According to PBEsol on HSE06 geometries, a Ni-on-Hf substitution in monoclinic HfO2 (charge +1, spin 1/2, about C1 symmetry, nucleus: Hf with 7 O at 2.04 to 2.37 Å, 2.37 Å from the atom with the most spin) (remark: hardly checked against measurements for such a metal; a lower, rearranged state exists; the ground state is unsure; the isotropic part lacks core polarization) has an isotropic component of the ¹⁷⁷Hf hyperfine tensor of -10.2 MHz and a dipolar ¹⁷⁷Hf hyperfine coupling constant T (A∥ = a_iso + 2T) of -0.25 MHz.